Computed values

B3LYP-D4/C-PCM gives the intermediate in the aqueous cleavage of the Si-C bond of Si(CH2SiH3)2F-CH2SiH3 (a cluster model of SiC or SiCO) by OH⁻ (3 further explicit waters, etchant at 1 mol/L, associative path; at this point: adduct) a Si-C bond distance (bond to the leaving group) of 1.895 angstrom, a length of the new Si-O bond of 1.843 angstrom and an entering group–reaction centre–leaving group bond angle of 90 °. PBEsol on r2SCAN+rVV10 geometries predicts that a free-standing Hf0.5Zr0.5O2 slab (parent phase: polar orthorhombic Pca21, orientation: (101), cation layers: 8) (polarization along c, alternating Hf and Zr planes, 2 F⁻ adsorbed on the positive surface and as many O replaced by F on the negative surface per 37 Å² cell) (remark: not checked against measurements) has an E_rel of the parent crystal (reference: bulk monoclinic P21/c) of 55.2 meV per cation. HSE06 (partly with r2SCAN force constants) + T-matrix and Boltzmann transport predicts that substitutional S on the As site (S_As) in cubic BAs (q = +1, defect density 1×10²⁰ cm⁻³, without phonon-carrier scattering) (remark: the same calculation in r2SCAN missed its lab check on dopants that give free carriers) has a lattice thermal conductivity reduction at 300 K of 83 % and an added lattice thermal resistivity Δ(1/κL) at 300 K of 3.1 m K/kW. PBE0-D3(BJ)//ωB97X-D3(BJ) gives the gas-phase DEA reaction RhF(CO)2 + e⁻ → Rh(CO)2⁻ + F (remark: not checked against measurements) a thermodynamic energy threshold E_thr at 0 K of 2.29 eV. ωB97M-V//ωB97X-D3(BJ) gives the gas-phase dissociation Ta(O)Me2⁺ → TaMe2⁺ + O (remark: not checked against measurements) a D(0 K) of 7.45 eV. optB88-vdW//rev-vdW-DF2 predicts that the reaction iPr-amd* → CH3CH(CH3)NC(CH3)NC(CH3)CH3* + H* on Al/Ni-terminated NiAl(110) (iPr-amd: N,N'-diisopropylacetamidinate) (remark: the same calculation in rev-vdW-DF2 missed its lab check) has an activation barrier relative to the adsorbed reactant of 1.33 eV. scalar-relativistic LDA gives an isolated neutral Ti–Ta atom pair (lowest-lying state found, measured from the free-atom dissociation limit) (remark: not checked against measurements; lacks spin-orbit coupling, which matters here) an energy relative to the separated atoms at R = 1 Å of 122.8 eV, an energy relative to the separated atoms at R = 1.1 Å of 73.12 eV, an energy relative to the separated atoms at R = 1.2 Å of 42.30 eV, an energy relative to the separated atoms at R = 1.3 Å of 22.99 eV, an energy relative to the separated atoms at R = 1.4 Å of 11.04 eV and an energy relative to the separated atoms at R = 1.5 Å of 3.884 eV. r2SCAN + T-matrix and Boltzmann transport predicts that O on C's site in 3C-SiC (space group F-43m) (charge +2, no free-carrier scattering) (remark: this method missed its lab check on dopants that give free carriers; the defect's scattering is probably a little low; may not be converged in the phonon mesh) has a lattice heat conductivity for 1 × 10¹⁷ defects per cubic centimetre at 300 K of 504 W m⁻¹ K⁻¹, a phonon heat conductivity for 1 × 10¹⁸ defects per cubic centimetre at 300 K of 497 W m⁻¹ K⁻¹, a κph (T = 300 K, n_def = 1 × 10¹⁹ cm⁻³) of 446 W m⁻¹ K⁻¹, a phononic thermal conductivity at 300 K with 1 × 10²⁰ defects per cubic centimeter of 294 W m⁻¹ K⁻¹ and a phonon heat conductivity for 1 × 10²¹ defects per cubic centimeter at 300 K of 141 W m⁻¹ K⁻¹.